{"formula": "Ge9Si5", "sg": "Cm", "case": "neutral Si on the Ge site (site 8 of 9), 42-atom simulation cell", "xc": "DFT-r2SCAN", "average outward breathing displacement of the defect's nearest neighbours [Å]": -0.039, "largest displacement magnitude among host-lattice atoms [Å]": 0.040}
{"formula": "InSnI3", "sg": "C2/m", "case": "(001) facet, d_slab = 11.6 Å", "xc": "r2SCAN-L", "remark": "doubtful: it includes the strain energy of another functional's geometry", "surface energy per unit area [J/m2]": 0.1}